Si substituting for Co at the coincidence interface of Si-terminated CoSi2(111) with N-terminated wurtzite AlN(000-1), one antisite atom per 1.10 nm², matched at 9:13 surface cells, rotated by 13.9°, AlN strained by 0.7% and 0.7% | RPBE (remark: not checked against measurements; an idealized interface, with no sites tried inside the AlN) | E_seg at the most stable segregation site, relative to a substitutional site in bulk CoSi₂ (negative if bound) -0.75 eV
Co-site Ni at the Σ11 symmetric tilt grain boundary with (113) boundary plane and [11̄0] tilt axis in fluorite CoSi₂, A = 0.94 nm² per solute | GGA-PBEsol (remark: not checked against measurements) | E_seg at the most stable segregation site, relative to a substitutional site in bulk CoSi₂ (negative if bound) 0.10 eV